formula & symmetry & system & functional & transition-state energy for splitting NH3 by a learned potential, which relaxed the structures [eV] & adsorption energy of whole NH3 by a learned potential, which relaxed the structures [eV] & energy of NH3's fragments side by side by a learned potential, which relaxed the structures [eV] \\
\hline
LaNiGa2 & Cmcm & (010) surface & PET-MAD & -0.25 & -0.80 & -1.64 \\